First-principles data

Formula	Symmetry	Functional	Remark	net magnetic moment μ [μB/atom]
Ni3BiN	I4/mmm	r2SCAN+rVV10	-	0.00
CsScS2	C2/c	DFT-HSE06	-	0.00
Y2Fe8Os3Be6	R-3m	DFT-r2SCAN	-	1.08
Ni9Al17O34	C2/m	r2SCAN+U	the magnetic order is undecided	0.02
PbTa4O11	P2/c	r2SCANh	-	0.00
Cu2Zn3O4	Pmc21	DFT-r2SCAN	-	0.00
Ti3Mo2Mn4Al3C6	Cmcm	DFT-r2SCAN	-	0.00
BeHf2O4	I4/mmm	DFT-PBEsol	-	0.00
Gd2SnO5	Pnma	r2SCAN+rVV10	the magnetic order is undecided	0.00
Na2BaIn4Bi2Sb2	R-3m	r2SCAN+rVV10	-	0.00
Ca5ZnO6	C2/m	DFT-r2SCAN	-	0.00
ZrMoGa3	P6222	DFT-r2SCAN	-	0.00
LaMg3As3	Pnnm	r2SCAN+rVV10	-	0.00
Hf3Ta2Al2Si	Cmcm	DFT-r2SCAN	-	0.00
ScTa3N6	Ia-3	DFT-r2SCAN	-	0.00
SbS2F6	C2	r2SCAN+rVV10	-	0.00
LuGaHfO5	P2/m	DFT-r2SCAN	-	0.00
Pd6Sn2Ge	P-62m	DFT-r2SCAN	-	0.00
CoPd2F6	P42/mnm	r2SCAN+U	-	0.00
K2Cu3Ni2F15	R-3m	r2SCAN+U	-	0.00
CoWO3(BO3)	P-3	r2SCAN+U	-	0.00
Ti2MoAs5	P-6m2	r2SCAN+rVV10	the magnetic order is undecided	0.00
ZnAl3O5	P6322	DFT-r2SCAN	-	0.00
Sr3LaScAs4	Pnma	DFT-r2SCAN	-	0.00
Ca3ZrO5	C2/m	DFT-r2SCAN	-	0.00
Sr3PtTe4	R-3m	DFT-r2SCAN	-	0.00
Ta2OsIr	P4/mmm	DFT-PBEsol	-	0.00
AlSnO2	P-3	r2SCAN+rVV10	-	0.00
CuMnVSe4	P4122	r2SCAN+rVV10	-	0.71
Ni9Cu3Ge10Si2	Pm	r2SCAN+rVV10	-	0.00
SiSeF8	F-43m	r2SCAN+rVV10	-	0.00
W3SiN6	P-31m	DFT-r2SCAN	-	0.00